Computed values

initially bare Si(100), with buckled dimers (p(2×2)), after adsorbing 3.4 F per nm² (1.18 nm² cell) was studied in r2SCAN+rVV10 (remark: from a provisional projection), where its mean ICOHP of the intact back bonds to Si before the modification (surface Si bonded to 1 F of the added atoms) equals -5.59 eV and its mean ICOHP of the intact back bonds to Si after the modification (surface Si bonded to 1 F of the added atoms) equals -5.48 eV.